Computed values

We ran GGA-PBEsol on ZnAgMg6 [#139] and found that its lowest zone-centre optic mode frequency (negative when imaginary) is 59.09 cm⁻¹, its basal-plane ρ_e-ph at room temperature is 6.428 μΩ-cm, its phonon-induced electrical resistivity in the c direction at room temperature is 6.753 μΩ-cm, its electron-phonon coupling parameter is 0.358 and its electron mean free path at room temperature is 15.11 nm.
When TaCr2Mn [F-43m] is calculated with HSE, the lowest zone-centre optic mode frequency (negative when imaginary) is 208.9 cm⁻¹.
We ran PET-OMAD-S+D3(BJ) (machine-learned potential) on ZrSiC2 [#186] and found that its lowest zone-centre optic mode frequency (negative when imaginary) is 57.04 cm⁻¹.
We ran HSE06+D3(BJ) on SeO2 (selenium(IV) oxide) [#15] (remark: doubtful: it relaxed to a cell whose proportions differ from the given one's by over 8%) and found that its lowest zone-centre optic mode frequency (negative when imaginary) is 122.8 cm⁻¹.